First-principles data

rev-vdW-DF2 gives WSSe (Pm) a formation energy from the elements of -0.75 eV/atom.
MS2 predicts that KH2OBrCl2 (Pc) (remark: doubtful: it includes the strain energy of another functional's geometry) has a formation energy from the elements of -1.07 eV/atom.
DFT (PBE) gives HfVO4 (P21/c) (remark: doubtful: it includes the strain energy of another functional's geometry) a formation energy from the elements of -2.91 eV/atom.
PET-OMAD-S (machine-learned potential) predicts that ZrTiGe2Si2 (F222) has a formation energy from the elements of -0.58 eV/atom.